First-principles data

[DFT (r2SCAN)] tetragonal Nb5GaGe2 in #140: Re(ε) at 633 nm = 4.8, imaginary part of the relative permittivity at 633 nm = 21
[DFT (r2SCAN)] tetragonal CaMg4Si3 in #123: absorption cross section per unit volume of a small sphere in water from 400 to 700 nm = 7.2 μm²/μm³, absorption cross section per unit volume of a small sphere in water from 700 to 1350 nm = 1.3 μm²/μm³
[DFT (r2SCAN)] monoclinic Ca2Cu3Zn2 in #12: main component Vzz of the EFG tensor at Ca = -2.44 ×10²¹ V/m², EFG asymmetry parameter η at the Ca site = 0.89, magnitude of e²qQ/h at the Ca site = 2.40 MHz, highest zero-field quadrupole resonance frequency of the Ca nuclei = 0.472 MHz, main component Vzz of the EFG tensor at Zn = 6.70 ×10²¹ V/m², EFG asymmetry parameter η at the Zn site = 0.07
[DFT (r2SCAN)] delta′-SrSiO3 in #14: elastic constant C46 = -8.1 GPa
[r2SCAN+rVV10] monoclinic Cs4Pr6OsI13 in #12: elastic constant C44 = 10.2 GPa, elastic constant C55 = 7.9 GPa, elastic constant C66 = 10.7 GPa, elastic constant C15 = 1.6 GPa, elastic constant C25 = 0.9 GPa, elastic constant C35 = -0.1 GPa
[r2SCAN+rVV10] CsYTiS4 in P21/m: me* along b = 1.1 m0, electron mass 8° off the a-axis = 5.0 m0, effective mass of electrons at an angle of 8° to the normal of the ab plane = 12 m0
[r2SCAN+rVV10] hexagonal AcTeF in #194: heat of formation = -3.17 eV atom⁻¹
[DFT (r2SCAN)] La2Ag2O2TeS in P4mm: theoretical smallest direct gap including spin–orbit coupling (SOC) = 1.37 eV
[DFT (r2SCAN)] orthorhombic Nb2Pd8Ga in #71: unscreened Drude plasma energy = 3.02 eV, lowest of the three principal unscreened plasma energies = 1.70 eV, solar-weighted absorptance of an optically thick sample = 42 %, daylight transmission at 10 nm thickness = 13 %, width of the hyperbolic frequency range = 0.00 eV, absorptive part ε2 of the interband dielectric function averaged from 800 to 2500 nm = 31
[DFT (r2SCAN)] cubic Gd3AlO in #221: magnitude of e²qQ/h at the Al site = 0.496 MHz, highest zero-field quadrupole resonance frequency of the Al nuclei = 0.149 MHz, main component Vzz of the EFG tensor at O = -0.08 ×10²¹ V/m², EFG asymmetry parameter η at the O site = 0.00, magnitude of e²qQ/h at the O site = 0.052 MHz, highest zero-field quadrupole resonance frequency of the O nuclei = 0.016 MHz
[DFT (r2SCAN)] KSbO2 in C2/c, 121Sb Mössbauer spectrum: antimony isomer shift referenced to InSb = -1.32 mm/s, quadrupole coupling eQV_zz at the Sb site = 16.94 mm/s, main component Vzz of the EFG tensor at Sb = -38.6 ×10²¹ V/m², EFG asymmetry parameter η at the Sb site = 0.58
[DFT (r2SCAN)] FrClO4 in P42/nmc: r²SCAN energy gap without spin-orbit interaction = 6.19 eV
[DFT (r2SCAN)] orthorhombic Ca3Ag6In5 in #71: mean atomic volume = 23.0 Å3/atom
[DFT (r2SCAN)] trigonal Ba3Tb2IrO9 in #164: mean atomic volume = 15.6 Å3/atom
[DFT (r2SCAN)] orthorhombic ZrZn5 in #65: elastic constant C44 = 49.2 GPa, elastic constant C55 = 53.7 GPa, elastic constant C66 = 74.6 GPa
[r2SCAN+U] Na2WMoO6 in P21/c: hole effective mass at 3° from the normal to the ab plane = 1.7 m0, effective mass of holes at 3° to the a-axis = 3.1 m0, hole eff. mass (b direction) = 3.3 m0